| Crystal | Symmetry | System | Method | Distance from the Ge atom to its nearest neighbour, Zn (charge 0) [Å] | Displacement of the Ge atom from the lattice site (charge 0) [Å] | Distance from the Ge atom to its nearest neighbour, Zn (charge -1) [Å] | Displacement of the Ge atom from the lattice site (charge -1) [Å] | Distance from the Ge atom to its nearest neighbour, Zn (charge -2) [Å] | Displacement of the Ge atom from the lattice site (charge -2) [Å] |
|---|---|---|---|---|---|---|---|---|---|
| magnesium zinc selenide MgZn7Se8 | F-43m | substitutional germanium impurity at the selenium site, an ordered alloy, on the 16e site with 4 Zn neighbours at a mean 2.47 Å | DD-RSH-CAM | 2.42 | 0.13 | 2.38 | 0.10 | 2.35 | 0.03 |